optB88-vdW//r²SCAN+rVV10 gives the reaction HfCp(OMe)3 → Hf(C5H5)(OMe)2* + OMe* (HfCp(OMe)3 = (cyclopentadienyl)trimethoxohafnium) at a full inhibitor layer of butanethiol (bound by BuSH → C4H9S* + ½ H2; 6.1 per nm²) on bare Cu(111) surface (1.48 nm² cell) (remark: not checked against measurements; a surface atom is drawn up, over an unknown barrier; from a constrained structure, not a true saddle) an E$_{TS}$ relative to the separated reactants of 3.14 eV, an activation barrier from the adsorbed state of 3.76 eV and a ΔE‡ shift of the TS level by the inhibitor (inhibited − uninhibited, best site on each) of 3.51 eV.
transition-state theory on r²SCAN+rVV10 gives H2O adsorbed on a full inhibitor layer of 1-hexyne (bound by BuCCH + OH* → C6H9* + H2O; 5.0 per nm²) on amorphous HfO2 with 6.7 OH per nm² (1.19 nm² cell) (remark: this method missed its lab check on layers' densities and losses; one patch of a glass that a learned potential made; the reference surface relaxed to a lower form) an activation energy of non-dissociative desorption at 250 °C (Arrhenius) of 0.81 eV, a log₁₀ of the Arrhenius prefactor for desorption of the intact molecule, in s⁻¹, at 250 °C of 16.7, a log10[k$_{des}$,mol (s⁻¹)] at 150 °C of 7.0, a log10[k$_{des}$,mol (s⁻¹)] at 250 °C of 8.9, a log10[k$_{des}$,mol (s⁻¹)] at 350 °C of 10.1 and a log10[k$_{des}$,mol (s⁻¹)] at 450 °C of 11.0.
rev-vdW-DF2//r²SCAN+rVV10 gives the reaction CCTBA → Co2(CO)5(C6H10)* + CO* (CCTBA = dicobalt hexacarbonyl tert-butylacetylene) at a full inhibitor layer of butanethiol (bound by BuSH → C4H9S* + ½ H2; 5.6 per nm²), less one molecule per cell, on bare TiN(100) surface (1.78 nm² cell) (remark: not checked against measurements; from a constrained structure, not a true saddle; its electronic state is in doubt; the reference layer relaxed to a lower form) an activation barrier from the adsorbed state of 5.22 eV.
transition-state theory on rev-vdW-DF2//r²SCAN+rVV10 gives the reaction [C4H9S]* + HfCp2Cl2 → Cl* + [C4H9S]Hf(C5H5)2Cl (HfCp2Cl2 = dichlorobis(cyclopentadienyl)hafnium) at a full inhibitor layer of butanethiol (bound by BuSH → C4H9S* + ½ H2; 6.1 per nm²) on bare W(110) surface (1.48 nm² cell, gas at 10 Pa) (remark: not checked against measurements; an inhibitor lifts off the surface, over an unknown barrier; from a constrained structure, not a true saddle; the final products' energy is unknown; with estimated vibrations) a log₁₀ of the net reaction rate per surface site (s⁻¹) at 150 °C, side reactions ignored of -72.5, a log₁₀ of the net reaction rate per surface site (s⁻¹) at 250 °C, side reactions ignored of -59.0 and a log₁₀ of the net reaction rate per surface site (s⁻¹) at 350 °C, side reactions ignored of -49.8.
r²SCAN+rVV10 gives the reaction [C4H9S]* + TiI4 → I* + [C4H9S]TiI3 at a full inhibitor layer of butanethiol (bound by BuSH → C4H9S* + ½ H2; 5.7 per nm²) on bare Ru(0001) surface (1.57 nm² cell) (remark: not checked against measurements) a final-state energy with products adsorbed, relative to reactants at infinite separation of 0.22 eV and a ΔE$_{rxn}$ (separated reactants → separated products) of 0.72 eV.
transition-state theory on HSE06-D3(BJ)//r²SCAN+rVV10 gives the reaction O-H* + RuCp2 → O-Ru(C5H5)* + CpH (RuCp2 = bis(cyclopentadienyl)ruthenium) on SiO$_2$ (amorphous, dried, strained exposed Si, 1.4 free OH/nm²) (1.45 nm² cell, gas at 10 Pa) (remark: r2SCAN+rVV10 missed its lab check on sticking probabilities; one patch of a glass that a learned potential made; the slab has a lower form) an Arrhenius E$_a$ of the reaction from the adsorbed state at 250 °C of 2.10 eV, a decadic logarithm of the rate coefficient in s⁻¹ for reaction out of the adsorbed state at 250 °C of -8.1, a log10 k$_r$ (reverse reaction, k$_r$ in s⁻¹) at 250 °C of 6.9 and a log10 of the reactive sticking coefficient at 250 °C of -18.5.
HSE06-D3(BJ)//r²SCAN+rVV10 predicts that the reaction N-H* + Ru(EtCp)2 → N-Ru(EtCp)* + EtCpH (Ru(EtCp)2 = bis(ethylcyclopentadienyl)ruthenium) at a full inhibitor layer of (3-aminopropyl)triethoxysilane (bound by APTES → SiC9H22NO3* + H*; 1.7 per nm²), less one molecule per cell, on amorphous Si$_3$N$_4$ with surface densities of 4.3 NH$_2$ and 4.3 NH per nm² (1.16 nm² cell) (remark: not checked against measurements; its edge-sharing tetrahedra may be unusually reactive; one patch of a glass that a learned potential made; the slab has a lower form) has a final-state energy with products adsorbed, relative to reactants at infinite separation of 1.11 eV.
rev-vdW-DF2//r²SCAN+rVV10 gives the reaction O-H* + Ru(cymene)(chd) → O-Ru(chd)(cymene·H)* (Ru(cymene)(chd) = (1,3-cyclohexadiene)(p-cymene)ruthenium) on hydroxylated monoclinic ZrO2(-111), with 4.5 bridging OH per nm² (1.33 nm² cell) (remark: r2SCAN+rVV10 missed its lab check on barriers; a lower path may exist) an activation barrier from the adsorbed state of 1.60 eV and an E$_{TS}$ relative to the separated reactants of 0.65 eV.
HSE06-D3(BJ)//r²SCAN+rVV10 gives the reaction MoO2(acac)* + H2 → MoHO2* + Hacac on amorphous WO3 with 4.1 OH per nm² (a model of tungsten's native oxide), carrying the product of MoO2(acac)2 → MoO2(acac)* + acac* (1.46 nm² cell) (remark: not checked against measurements; a structure isn't fully relaxed; one patch of a glass that a learned potential made; the precursor's own reaction is doubtful) a ΔE$_{rxn}$ (separated reactants → separated products) of 1.32 eV and a gaseous product desorption energy of 0.56 eV.
rev-vdW-DF2//r²SCAN+rVV10 gives the reaction O-H* + Ru(EtCp)2 → O-Ru(EtCp)* + EtCpH (Ru(EtCp)2 = bis(ethylcyclopentadienyl)ruthenium) at a full inhibitor layer of aniline (bound by aniline + OH* → C6H6N* + H2O; 2.7 per nm²), less one molecule per cell, on Mo native oxide, modeled as a-MoO$_3$ with 4.1 OH/nm² (1.46 nm² cell) (remark: not checked against measurements; one patch of a glass that a learned potential made) a ΔE$_{rxn}$ (separated reactants → separated products) of 1.23 eV.
r²SCAN+rVV10 predicts that tricarbonyl(2,3-dimethylbutadiene)ruthenium adsorbed on bare TiC(100) surface (1.21 nm² cell) has a dipole moment change per cell upon adsorption (positive end outward = positive) of 0.28 e Å, an adsorbate-induced work function shift of -0.42 eV, a ZPE correction to the adsorption energy of 0.07 eV and a harmonic ΔS of adsorption at 250 °C and 1 bar of -257 J/(mol K).
transition-state theory on r²SCAN+rVV10 gives the reaction Ru(EtCp)(dmpd) → Ru(EtCp)* + dmpd* (Ru(EtCp)(dmpd) = (2,4-dimethylpentadienyl)(ethylcyclopentadienyl)ruthenium) on bare Mo(110) surface (1.12 nm² cell, gas at 10 Pa) (remark: this method missed its lab check on sticking probabilities; a higher saddle may lie on the way; crowded by its periodic images; the adsorbed molecule has a nearly broken bond; with estimated vibrations) a log₁₀ of the net reaction rate per surface site (s⁻¹) at 150 °C, side reactions ignored of 2.7, a log₁₀ of the net reaction rate per surface site (s⁻¹) at 250 °C, side reactions ignored of 4.0, a log₁₀ of the net reaction rate per surface site (s⁻¹) at 350 °C, side reactions ignored of 4.1 and a log₁₀ of the net reaction rate per surface site (s⁻¹) at 450 °C, side reactions ignored of 4.1.
transition-state theory on optB88-vdW//r²SCAN+rVV10 predicts that the reaction O-H* + WOCl4 → O-WOCl3* + HCl at a full inhibitor layer of (dimethylamino)trimethylsilane (bound by SiMe3(NMe2) + H* → SiC3H9* + C2H7N; 2.7 per nm²) on a-Al$_2$O$_3$ slab with 7.2 surface OH per nm² (1.11 nm² cell, gas at 10 Pa) (remark: not checked against measurements; one patch of a glass that a learned potential made; the slab has a lower form; with estimated vibrations) has a log₁₀ of the net reaction rate per surface site (s⁻¹) at 250 °C, side reactions ignored of -4.8, a log₁₀ of the net reaction rate per surface site (s⁻¹) at 400 °C, side reactions ignored of -3.9 and a log₁₀ of the net reaction rate per surface site (s⁻¹) at 550 °C, side reactions ignored of -3.4.